Crystal; Symmetry; Method; Remark; net magnetization [Bohr magnetons per atom]
HoCCl; C2/m; r2SCAN+rVV10; 4f moments left out; 0.00
barium imide; I4mm; DFT (r2SCAN); -; 0.00
rock salt strontium monotelluride; Fm-3m; hybrid DFT (HSE06); -; 0.00
DyRh2Bi; Fm-3m; DFT (r2SCAN); 4f moments left out; 0.00
ScCd2In3; P-3m1; DFT (r2SCAN); -; 0.00
yttrium tritelluride; Cmcm; r2SCAN+rVV10; -; 0.00
W2TcAsSe5; Cm; optB86b-vdW; -; 0.00
dithallium sulfide; P-3m1; r2SCAN+rVV10; -; 0.00
LiHg2AsI2; I-42d; r2SCAN+rVV10; -; 0.00
Rb2ZnGeO4; Cmc2_1; DFT (r2SCAN); -; 0.00
NiAs-type iron mononitride; P6_3/mmc; DFT (r2SCAN); -; 0.00
beryllium; P-3m1; DFT (r2SCAN); -; 0.00
Ca2Br3F; Pnma; vdW-DF3-opt2; -; 0.00
CsInSBr2; P2_1/c; r2SCAN+rVV10; -; 0.00
Na2ZnSiSe4; I-4; r2SCAN+rVV10; -; 0.00
RbNa2As; Fm-3m; DFT (r2SCAN); -; 0.00
SrCdO2; R-3m; hybrid DFT (HSE06); -; 0.00
Ca2ZnH2; I4/mmm; r2SCAN+rVV10; -; 0.00
MoN2; P63/mmc; DFT (r2SCAN); -; 0.00
bismuth tellurium bromide; P3m1; HSE06+D3; -; 0.00
ErRu2P2; I4/mmm; DFT (r2SCAN); 4f moments left out; 0.00
Ga3O3(PO4); R3m; DFT (r2SCAN); -; 0.00
Hg8Nb8O25Se3; P-4; DFT (r2SCAN); -; 0.00
AuGe; P6_3/mmc; DFT (r2SCAN); -; 0.00